First-principles data

| Formula | System | Theory | Remark | Shift on doping of the fourth-lowest level into which the valence band edge splits (majority spin) [eV] | Spectral weight of the fourth-lowest level into which the valence band edge splits (majority spin) [%] |
|---|---|---|---|---|---|
| Zn2SnO4 (P4122) with 12.5% W substitution for Zn (3.1×10²¹ cm⁻³) | periodic array of neutral dopants, site beside 6 O, at the undoped r2SCAN lattice, site symmetry 2, no spin-orbit coupling | HSE06 on r2SCAN geometries | not checked against measurements; the valence band edge is ill-defined | 9.481 | 7 |
| O-doped 3C-SiC (F-43m) with 6.25% of the Si sites substituted (3.0×10²¹ cm⁻³) | periodic array of neutral dopants, at the undoped r2SCAN lattice, site symmetry mm2, no spin-orbit coupling | TASK on r2SCAN geometries | not checked against measurements | 0.421 | 14 |